Simulation summary

NiSbAsO4 (Pmc21), O interstitial by r2SCAN+U => Eb of one added O atom 1.16 eV, partial atomic volume of a single added O atom 4.1 Å^3, change in total magnetization of the cell upon insertion of one O atom 0.00 μ_B, absolute value of the volume change upon addition of a single oxygen atom 4.1 Å^3
tin molybdenum fluoride SnMo2F8 (P-1) by DFT (r2SCAN) => ⟨γ⟩_Wulff 0.34 J/m^2, fractional area of the dominant set of symmetry-equivalent faces on the Wulff polyhedron 57 %, flatness of the equilibrium crystal shape 2.59, elongation of the equilibrium crystal shape 1.03, sphericity (Wulff construction) 0.76, formation energy of a 5-nanometer particle -2.469 eV atom⁻¹
Ti2BC (P21/m), dilute solid solution of copper by DFT (r2SCAN) => solution enthalpy ΔH_sol of copper 2.04 eV, Cu solution enthalpy at saturation 2.14 eV, lattice volume change per dissolved copper atom 9.6 Å^3, excess of the dissolution enthalpy at saturation over its element-referenced value 0.10 eV
HgMnTeO6 (P312) by DFT (r2SCAN) => cell volume per atom 12 Å³/atom